Computed values

## InGaZnO4 in a low-density amorphous state at 4.75 g/cm³, O atom (bonded to 2 Ga and 1 Zn; 3.13 Å from the defect) at an O vacancy (charge 0; the missing O was bonded to 2 In and 1 Ga; nearest metals Ga at 1.9 Å, In at 1.9 Å, In at 2.4 Å, Zn at 3.3 Å and Zn at 3.4 Å)
HSE06 on r²SCAN geometries results
remark: such values missed their lab check; a learned potential made the glass; the structure isn't a minimum in HSE06
nuclear quadrupole coupling constant C_Q of ¹⁷O: 5.93 MHz